r2SCAN gives AlBaSi5O2N7 (space group P1) a density of 3.69 g/cm³, an energy above competing phases of -7 meV/atom and a cohesive energy of 6.04 eV/atom.
r2SCAN gives PdBa3Sb2 (space group Pnma) a density of 5.75 g/cm³ and a cohesive energy of 3.72 eV/atom.